| crystal | symmetry | case | functional | remark | result |
|---|---|---|---|---|---|
| PdNiSi2 | Pmn2_1 | biaxial ε_∥ = -1%, (100) plane | PET-MAD-S 1.6 (machine-learned potential) | - | cell volume per atom 13 A^3/atom |
| Sc2InN3 | P-3m1 | +2% axial strain along [0001] at fixed cross-section | GW (G0W0@PBE) | - | computed E_gap 1.9 eV |
| 2H-tungsten ditelluride | P6_3/mmc | biaxial ε_∥ = -4.5%, (0001) plane | vdW-DF2 | - | cell volume per atom 28 A^3/atom |
| BaTiTe2H2 | Pmm2 | biaxial ε_∥ = +1.5%, (100) plane | PBE | - | cell volume per atom 21 A^3/atom |
| ordered AgAl0.5Ga0.5Te2 | I-4 | - | PBEsol+D3(BJ) | - | cell volume per atom 29 A^3/atom |
| CdSnSe2 | P4mm | - | LDA | doubtful: it includes the strain energy of another functional's geometry | heat of formation -0.2 eV per atom |
| FeCo3PtNi3 | P-4m2 | ε_[001] = +0.8%, uniaxial | PBEsol | - | a 3.563 angstrom; lattice constant c 7.030 angstrom; D_calc 11.24 g/cm3; avg. NN distance r_NN 2.475 angstrom; minimum first-shell coordination distance d_min of Pt 2.519 angstrom; longest Pt–neighbour distance in the first coordination sphere 2.546 angstrom |
| In2NAs | R3m | +1.6% biaxial strain in the (0001) plane | PBE | - | D(E) averaged from about 0.2 eV below to about 0.2 eV above E_F 0.124 states/eV per atom; E_strain 3.843 meV atom⁻¹; mean in-plane normal stress in the tension-positive convention 1.827 GPa |
| PdNi3Ge4 | Pm | - | MACE-MPA-0 (machine-learned potential) | - | cell volume per atom 14 A^3/atom |
| B2 rubidium iodide | - | biaxial ε_∥ = -2%, (001) plane | PBEsol | - | E_strain 4.074 meV atom⁻¹; mean in-plane normal stress in the tension-positive convention -0.731 GPa |
| Ni2AgSn | Fm-3m | - | PET-OMat-S (machine-learned potential) | - | min. optical phonon freq. at Γ (imag. as negative) 138.9 cm⁻¹ |
| ordered In0.5Ga0.25Al0.25N | P3m1 | - | r2SCAN | - | computed E_gap 0.8 eV |